First-principles data

Al11InP2Sb10 (space group Amm2) by BEEF-vdW (remark: doubtful: it includes the strain energy of another functional's geometry) → energy of mixing from In6PSb5 and Al6PSb5 in the Pmm2 structure 1.105 meV/atom
monoclinic MoS4Ti (space group Cm), two-dimensional structure, 2 layers thick by HSE06+D3(BJ) (remark: doubtful: this k-mesh is coarse for a metal) → electron affinity 6.1 eV